{"compound": "SrGaF5", "space_group": "C2/c", "system": "Cl substituting for F (site 3 of 3), 1 in 20", "method": "DFT-PBEsol", "calculated widest band gap in the vicinity of the Fermi level [eV]": 4.757, "calculated HOMO-LUMO energy gap ΔEHL [eV]": 4.757}
{"compound": "Co3Ge2", "space_group": "R-3m", "system": "(10-11) surface, 8.3 Å film", "method": "PBEsol+DMFT", "calculated band gap [eV]": 0.0}
{"compound": "BaRhCu2", "space_group": "R3m", "method": "DFT-r2SCAN", "enthalpy of formation [eV per atom]": -0.1}
{"compound": "MnCo2In", "space_group": "Fm-3m", "method": "DFT-HSE06", "calculated band gap [eV]": 0.0}